Simulation summary

Crystal; Symmetry; Functional; 11 component of the elastic stiffness tensor in Voigt notation [GPa]; 12 component of the elastic stiffness tensor in Voigt notation [GPa]; 13 component of the elastic stiffness tensor in Voigt notation [GPa]; 33 component of the elastic stiffness tensor in Voigt notation [GPa]; 44 component of the elastic stiffness tensor in Voigt notation [GPa]; 66 component of the elastic stiffness tensor in Voigt notation [GPa]
Ru2TiGe; P4/mmm, #123; r2SCAN; 382; 190; 162; 404; 120; 155